Simulation summary

crystal	space group	system	functional	result
B1 Br1 Mg2 N2(010) slab	C2/c, monoclinic	9.9 Å film	DFT-HSE06	E<sub>vac</sub> − E<sub>CBM</sub> 2.49 eV
Nb2 Pd1 Te6	-	Mo at the Nb position (Mo<sub>Nb</sub>) in a sheet, 1 in 6	DFT-r2SCAN	lattice constant a 3.593 angstrom; lattice parameter b 20.18 angstrom; vertical height h between the lowest and highest atoms 4.263 angstrom; average nearest-neighbor distance at the 7-coordinate dopant site 2.803 angstrom; relative variation of the area per atom -0.761 %
CsCl-type RhIn	-	Bi at the In position (Bi<sub>In</sub>), 1 in 16	r2SCAN+rVV10	density of states N(E) averaged over approximately E<sub>F</sub> ± 0.4 eV 0.562 states/eV per atom
Ge2 Si5 Sn1	I-42m, tetragonal	-	DFT-HSE06	calculated energy gap 1.07 eV